* bilayer of α-In2Se3 (fourfold side up) on α-In2Se3 (fourfold side down) with its upper layer shifted 5/12 of the cell's long diagonal from AbBcA AcBbA stacking, under a vertical pressure of 1 GPa, sites lettered from the bottom, anions in capitals, AbBcA BaCcB is at 1/3: r²SCAN+rVV10 (remark: not checked against measurements; a layer's own planes slip at some shifts, so it may keep its form only by symmetry) energy (enthalpy) relative to AbBcA BaCcB stacking 15.53 meV per unit cell, spacing of the atomic planes bounding the van der Waals gap 2.940 Å, potential step (top vacuum minus bottom vacuum) 34.0 mV